Computed values

With r²SCAN+rVV10, we obtain for a free-standing (001) slab of polar orthorhombic (Pca21) Hf$_{0.5}$Zr$_{0.5}$O$_2$ with 4 cation layers (P$_s$ along c, interleaved Hf and Zr atomic layers, double-sided H$_2$O adsorption, 2 per side per 26 Å² cell) (remark: not checked against measurements; includes the effect of the field from its faces' net charge; it may have no barrier to the lower form; only metastable) an excess stress per face along the cell's 5.04 Å edge (positive if tensile) of -2.53 N/m, an excess stress per face perpendicular to the cell's 5.04 Å edge (positive if tensile) of -2.25 N/m and a magnitude of the shear excess stress per face along the cell's 5.04 Å edge of 0.04 N/m.